Calculated properties

r2SCAN+rVV10 predicts that monoclinic P21/c Hf0.5Zr0.5O2 doped with 6.25% Ge on the cation sites (εxx = εyy = +2% referred to the polar phase's (111) plane, this phase's own lowest-energy orientation, one SQS realization, Hf15Zr15Ge2O64) has a mean Born effective charge of Ge of 4.46 e, a mean Born effective charge of Hf of 5.19 e, a mean Born effective charge of Zr of 5.28 e and a mean Born effective charge of O of -2.59 e.

scalar-relativistic r2SCAN predicts that the xenon–iridium neutral-atom pair in isolation (lowest-energy state found, classical scattering from the repulsive branch, Ir incident on Xe at rest, as a function of laboratory energy) (remark: not checked against measurements) has a nuclear stopping cross section (at 246 eV) of 686 eV Å², a nuclear stopping cross section (at 739 eV) of 1370 eV Å², a nuclear stopping cross section (at 2464 eV) of 2650 eV Å² and a nuclear stopping cross section (at 7392 eV) of 4470 eV Å².

ωB97X-D3(BJ) gives gaseous AlF(NH2)2⁻ (doublet, anion of: diamidofluoroaluminium) (remark: the ion is at best metastable) a Hirshfeld charge on the Al atom of 0.07 e, a Hirshfeld charge on the F atom of -0.38 e, a Hirshfeld charge on each amido ligand of -0.34 e, a Hirshfeld spin population on the Al atom of 0.77, a Hirshfeld spin population on the F atom of 0.04 and a Hirshfeld spin population on each amido ligand of 0.09.

optB88-vdW//r2SCAN+rVV10 predicts that (cyclopentadienyl)trimethoxohafnium adsorbed on a full inhibitor layer of acetic acid (bound by AcOH + OH* → C2H3O2* + H2O; 3.4 per nm²), less one molecule per cell, on amorphous SiO2 film surface with an areal OH density of 4.1/nm² (simulation cell cross-section 1.45 nm²) (remark: not checked against measurements; one patch of a glass that a learned potential made; the slab has a lower form) has a molecular adsorption energy (negative if bound) of -1.28 eV.

GGA-PBEsol gives P substituting for W at the (103)[010] symmetric tilt grain boundary in C11b WSi2 (one solute atom per 1.00 nm²) (remark: not checked against measurements) a Rice-Wang change in the work of separation per solute atom (negative if embrittling) (solute at its most stable site on either fracture surface) of -3.38 eV.

ωB97M-V//ωB97X-D3(BJ) gives the gas-phase DI channel e⁻ + MoCl5 → 2e⁻ + MoCl4⁺ + Cl (remark: not checked against measurements) a thermochemical threshold energy at 0 K of 10.65 eV.

RPBE//rev-vdW-DF2 gives the conversion of gaseous IrH(PF3)4 + 1/2 HCOOH into solid iridium and the gaseous by-products 4 PF3 + 1/2 HCHO + 1/2 H2O (remark: this method missed its lab check, putting depositions too far uphill) an electronic reaction energy of 1.84 eV, a reaction free energy with each gas at 1 bar (200 °C) of -1.06 eV, a reaction free energy with each gas at 1 bar (300 °C) of -1.61 eV and a reaction free energy with each gas at 1 bar (400 °C) of -2.15 eV.

r²SCAN gives C bound to a monovacancy in Cu in Fm-3m (C at a site neighboring 5 Cu) (remark: rough, from a coarse k-mesh) a relaxation volume of 2.9 Å³.

r2SCAN+rVV10 predicts that a shorted capacitor of wurtzite Ga0.67Sc0.33N (0001) between Nb-ended NbN(111) electrodes (8 cation planes thick, ordered alloy with zigzag chains of the rarer cation, rock-salt NbN strained to fit the film, abrupt single-domain model, at the interface that the polarization points toward) (remark: not checked against measurements; the electrode is strained by up to 6.2%) has an areal density of contacts from the film's N to the electrode's Nb of 3.5 per nm², a shortest length of contacts from the film's N to the electrode's Nb of 2.31 Å, a mean length of contacts from the film's N to the electrode's Nb of 2.31 Å, an areal density of contacts from the film's Ga to the electrode's Nb of 21.1 per nm², a shortest length of contacts from the film's Ga to the electrode's Nb of 2.81 Å and a mean length of contacts from the film's Ga to the electrode's Nb of 2.88 Å.

r2SCAN+rVV10//rev-vdW-DF2 predicts that surface decomposition of CH3CH2CHC* to CH3CHCHC* + H* on the Si termination of Mo3Si(110) (remark: not checked against measurements) has a reaction energy (each species adsorbed separately) of 0.18 eV.

ωB97M-V//PBE0-D3(BJ) gives the gas-phase reaction BiH2I → BiH2 + I (remark: not checked against measurements) a bond dissociation enthalpy at 298 K of 182.0 kJ/mol, a Gibbs energy of reaction at 298 K and 1 bar of 147 kJ/mol, a Gibbs energy of reaction at 500 K and 1 bar of 124 kJ/mol and a Gibbs energy of reaction at 700 K and 1 bar of 100 kJ/mol.

LAK on r2SCAN+rVV10 geometries predicts that 2H-MoSe2 (space group P63/mmc) with Nb replacing 3.12% of the Mo atoms (5.0×10²⁰ cm⁻³) (neutral dopants periodically arranged in the layered bulk, cell fixed to the undoped r2SCAN+rVV10 one, spin-orbit interaction omitted) (remark: the same calculation in HSE06 missed its lab check; the sampled k-points may miss some valleys) has an optical effective mass (undoped host with as many holes in jellium) of 0.988 m_e and a unscreened plasma energy (undoped host with as many holes in jellium) of 0.839 eV.

RPBE//rev-vdW-DF2 predicts that the RuAl (100) surface in Pm-3m (outer planes as cut: Al/Ru/Al/Ru at depths of 0.0/1.5/3.0/4.5 Å) (remark: not checked against measurements) has a work function of 3.09 eV.

binary-encounter-Bethe (BEB) theory on Hartree-Fock orbitals with an ωB97M-V threshold predicts that gaseous OsMe4 (name: tetramethylosmium) (remark: not checked against measurements; Hartree-Fock's electronic state may differ from DFT's) has a total electron-impact ionization cross section at 50 eV of 18.7 Å², a total electron-impact ionization cross section at 70 eV of 19.5 Å², a total electron-impact ionization cross section at 100 eV of 18.8 Å², a total electron-impact ionization cross section at 200 eV of 14.7 Å², a total electron-impact ionization cross section at 500 eV of 8.57 Å² and a total electron-impact ionization cross section at 1000 eV of 5.17 Å².

transition-state theory on r2SCAN+rVV10 gives the etch step (*Ge)GeCl3 + *Ge-Cl → *Ge-*Ge + GeCl4(g), where the two that stay were already bonded before the step (GeCl4 leaving, with a neighbour's Cl; once the site has reacted with 2 Cl2) on Ge(100)(2×1)-Cl, one Cl atop each dimer atom (1.28 nm^2 surface supercell) (remark: this method missed its lab check on barriers; includes the strain of a crowded layer) a log10 of the rate constant of crossing the barrier in s⁻¹ (25 °C) of 6.5, a log10 of the rate constant of crossing the barrier in s⁻¹ (250 °C) of 9.6 and a log10 of the rate constant of crossing the barrier in s⁻¹ (600 °C) of 11.2.

HSE gives Al on Mo's site in 2H-MoS2 in P63/mmc (remark: not checked against measurements) a highest stable charge of 0.00 e.

optB88-vdW//r2SCAN+rVV10 gives the reaction CoCp2 → C10H9Co* + H* (by C-H scission; CoCp2 = bis(cyclopentadienyl)cobalt) at a full inhibitor layer of bis(dimethylamino)dimethylsilane (bound by SiMe2(NMe2)2 → SiC6H17N2* + ½ H2; 0.7 per nm²) on bare Co(0001) slab (simulation cell cross-section 1.47 nm²) (remark: not checked against measurements) a reaction energy (from the separated reactants to the adsorbed products) of -1.61 eV.

r2SCAN+rVV10 gives Y/Nb co-doped orthorhombic Pbcn HfO2 with 3.12% Y and 3.12% Nb on the cation sites (cell and ions relaxed to zero stress, single Hf30YNbO64 SQS cell) (remark: not checked against measurements) an energy relative to the polar Pca21 phase of 63.9 meV per formula unit.

ωB97M-V//ωB97X-D3(BJ) gives the gas-phase dissociative ionization e⁻ + CF3CH2CHF2 → CF3CH2 + CHF2⁺ + 2 e⁻ (parent molecule: 1,1,1,3,3-pentafluoropropane) a thermochemical threshold energy at 0 K of 12.67 eV.

r2SCAN+rVV10 predicts that the reaction SiH2(g) + CH3* → CH2(SiH3)* (insertion in a surface bond) at a surface C atom at a step's edge on otherwise H-terminated 4H-SiC(0001) with bilayer steps (H on an adjacent C, 2.62 nm² surface cell) (remark: not checked against measurements; a structure isn't fully relaxed) has an adsorption energy before reaction (negative if bound) of -0.78 eV and a reaction energy (from the separated reactants to the product) of -2.45 eV.

CCSD(T)//ωB97X-D3(BJ) gives the gas-phase dissociation 1,3,5-C6H3F3 → C6H2F3 (SMILES Fc1[c]c(F)cc(F)c1) + H (parent molecule: 1,3,5-trifluorobenzene) (remark: not checked against measurements) a bond dissociation energy at 0 K of 5.07 eV.

PW6B95-D3(BJ)//ωB97X-D3(BJ) predicts that the homogeneous gas-phase protolytic reaction between ScCl3 and N2H4 producing Sc(NH2NH)Cl2 and HCl (remark: the same calculation in ωB97M-V missed its lab check on transition metals' reaction enthalpies) has a reaction enthalpy at 298 K of 22.9 kJ/mol.

r2SCAN with semicore states gives an O atom (bonded to 2 Ga and 1 Zn at 1.88 to 2.03 Å) in amorphous GaZnO_x (Ga/Zn = 1/2) (sample 2, generated by quenching, no defect introduced) (remark: such values missed their lab check; a learned potential made the glass) a quadrupole coupling C_Q of ¹⁷O of 5.78 MHz.

HSE predicts that the C-F pair (C_{Si}–F_{i}) in diamond cubic Si in Fd-3m (charge-state-specific ground-state geometry) has a lowest principal value of the elastic dipole (positive if it expands the crystal) (charge +1, Fermi level at the valence band top) of -12.0 eV, a middle principal value of the elastic dipole (positive if it expands the crystal) (charge +1, Fermi level at the valence band top) of -11.3 eV and a highest principal value of the elastic dipole (positive if it expands the crystal) (charge +1, Fermi level at the valence band top) of 0.8 eV.